Simulation summary

S2 Se2 Sn1 Te2 W2, 2D sheet by MACE-MPA-0 (machine-learned potential) -> alloy formation energy referenced to the corresponding W₂SnS₄Se₂ and W₂SnTe₄Se₂ sheets -10.45 meV/atom